Simulation summary

C₅H₁₂F₅N₂P (space group Cc) by r²SCAN+rVV10 → mean Bader atomic volume of carbon 8.4 Å3, mean Bader atomic volume of hydrogen 5.8 Å3, mean Bader atomic volume of phosphorus 2.6 Å3, mean Bader atomic volume of nitrogen 10.6 Å3, mean Bader atomic volume of fluorine 14.1 Å3
InAlCr₂O₆ (space group R3) by HSE06 → largest absolute integrated magnetization in any Cr atomic sphere 2.50 μ_B